Q³ α-cristobalite SiO2(101) surface (4.9 SiOH nm⁻²), band of the symmetric Si-C stretch of CH3 bonded to Si (mixed with the symmetric Si-O stretch of O bonded to two Si; motion of the slab's own bonds; one mode per cell) at the reacting site after the step O-H* + SiMe3Cl → O-SiMe2Cl* + CH4, lateral cell size 1.6 nm² by rev-vdW-DF2 (remark: such values missed their lab check in r2SCAN+rVV10; the product may have lower forms; less sure, as it couples to atoms that were held) -> harmonic wavenumber 621 cm-1